Si–O bond cleavage in Si(OSiH3)F2-OSiH3 (a cluster model of SiO2) by F⁻ in aqueous solution, 4 additional explicit water molecules, 1 M etchant, associative pathway, not the lowest path found by ωB97M-V/SMD//B3LYP-D4 (remark: this method missed its lab check) -> free energy of activation ΔG_act (25 °C, max. rise from reactants or any prior minimum) 50.2 kJ/mol
aqueous oxidation of the Si(OH)F-Si back bond at an edge site of an H-capped Si10 cluster modelling silicon (100), by H2O2 with HCl, extra explicit H2O: 3, etchant: 1 M and preassociated, oxidation: multistep by ωB97M-V/SMD//B3LYP-D4 (remark: this method missed its lab check) -> free energy of activation ΔG_act (25 °C, max. rise from reactants or any prior minimum) 70.3 kJ/mol, base-10 logarithm of the per-bond Eyring rate in s⁻¹ at 25 °C and a pre-associated etchant concentration of 1 mol L⁻¹ 0.5
aqueous oxidation of the Si-Si bond of SiH(NH2)2-SiH3 (a cluster model of silicon-rich nitride) by H2O2, extra explicit H2O: 3, etchant: 1 mol/L, reaction type: multistep oxidation by ωB97M-V/C-PCM//B3LYP-D4 (remark: this method missed its lab check; rough, as its top isn't a saddle) -> free energy of activation ΔG_act (25 °C, max. rise from reactants or any prior minimum) 64.8 kJ/mol, decadic logarithm of the Eyring–Polanyi rate per bond in s⁻¹ at 25 °C with etchant at 1 mol dm⁻³ 1.4
aqueous cleavage of the Si-N bond of SiCl(OH)2-NHSiH3 (a cluster model of nitride with leftover Cl) by HO2⁻ (keeping its O-O bond), 3 extra explicit H2O, [etchant] = 1 M, associative pathway by ωB97M-V/C-PCM//B3LYP-D4 (remark: this method missed its lab check; ωB97M-V's Si-N barriers are far below those from measured etch rates) -> free energy of activation ΔG_act (25 °C, max. rise from reactants or any prior minimum) 67.6 kJ/mol, decadic logarithm of the Eyring–Polanyi rate per bond in s⁻¹ at 25 °C with etchant at 1 mol dm⁻³ 1.0
attack of water that breaks the Si–Si bond of the SiGe cluster model Si(OH)3-Si(GeH3)3 in the aqueous phase, in pure water, 3 extra waters treated explicitly, associative pathway other than the most favorable one found by LC-ωPBE-D3(BJ)/SMD//B3LYP-D4 (remark: this method missed its lab check) -> free energy of activation ΔG_act (25 °C, max. rise from reactants or any prior minimum) 98.9 kJ/mol
the aqueous cleavage of the Si-N bond of Si(SiH3)3-NHSiH3 (a cluster model of silicon-rich nitride) by HF with H3O⁺, 3 further explicit waters, etchant at 1 mol/L, its parts already together, associative path by ωB97M-V/C-PCM//B3LYP-D4 (remark: this method missed its lab check; ωB97M-V's Si-N barriers are far below those from measured etch rates) -> free energy of activation ΔG_act (25 °C, max. rise from reactants or any prior minimum) 11.1 kJ/mol, base-10 logarithm of the per-bond Eyring rate in s⁻¹ at 25 °C and a pre-associated etchant concentration of 1 mol L⁻¹ 10.8
the aqueous cleavage of the Si-O bond of Si(GeH3)3-OH (a cluster model of SiGe) by OH⁻, 3 further explicit waters, etchant at 1 mol/L, associative path by ωB97M-V/SMD//B3LYP-D4 (remark: this method missed its lab check) -> free energy of activation ΔG_act (25 °C, max. rise from reactants or any prior minimum) 54.0 kJ/mol, decadic logarithm of the Eyring–Polanyi rate per bond in s⁻¹ at 25 °C with etchant at 1 mol dm⁻³ 3.3, log10 of the bimolecular Eyring rate constant per bond (L mol⁻¹ s⁻¹, 25 °C, dilute limit) 6.1
aqueous-phase hydrolysis of the Ge-O linkage by water in the GeH2(SiH3)-OH cluster representing SiGe, neat H₂O, associative path, 3 added explicit H₂O by r2SCAN-D4/SMD//B3LYP-D4 (remark: this method missed its lab check) -> free energy of activation ΔG_act (25 °C, max. rise from reactants or any prior minimum) 90.7 kJ/mol, log10(k_Eyring/s⁻¹) per bond at 25 °C in pure water -3.1
the aqueous cleavage of the Si-Si bond of Si(OH)3-Si(SiH3)(GeH3)2 (a cluster model of SiGe) by HF, 3 further explicit waters, etchant at 1 mol/L, associative path by PBE0-D3(BJ)/SMD//B3LYP-D4 (remark: this method missed its lab check) -> free energy of activation ΔG_act (25 °C, max. rise from reactants or any prior minimum) 54.9 kJ/mol, decadic logarithm of the Eyring–Polanyi rate per bond in s⁻¹ at 25 °C with etchant at 1 mol dm⁻³ 3.2
HF-induced Si-Br cleavage in Si(SiH3)3-Br (halogen-etched Si cluster model, aqueous), cluster-continuum, 1 added explicit waters, etchant at 1 M, addition–elimination via an adduct by LC-ωPBE-D3(BJ)/SMD//B3LYP-D4 (remark: this method missed its lab check) -> free energy of activation ΔG_act (25 °C, max. rise from reactants or any prior minimum) 41.6 kJ/mol, decadic logarithm of the Eyring–Polanyi rate per bond in s⁻¹ at 25 °C with etchant at 1 mol dm⁻³ 5.5
hydrolytic Si–N scission mediated by aqueous HF in a Si(OH)3-NHSiH3 cluster representing silicon nitride, 3 extra explicit H2O, [etchant] = 1 M, associative pathway by PBE0-D3(BJ)/SMD//B3LYP-D4 (remark: this method missed its lab check; another of the molecules may react from a side branch more easily; ωB97M-V's Si-N barriers are far below those from measured etch rates) -> free energy of activation ΔG_act (25 °C, max. rise from reactants or any prior minimum) 51.9 kJ/mol, decadic logarithm of the Eyring–Polanyi rate per bond in s⁻¹ at 25 °C with etchant at 1 mol dm⁻³ 3.7
Si-O bond breaking by OH⁻(aq) in SiO2 modeled as a Si(OH)2F-OSiH3 cluster, 6 additional explicit water molecules, 1 M etchant, associative pathway, not the lowest path found by LC-ωPBE-D3(BJ)/SMD//B3LYP-D4 (remark: this method missed its lab check) -> free energy of activation ΔG_act (25 °C, max. rise from reactants or any prior minimum) 60.3 kJ/mol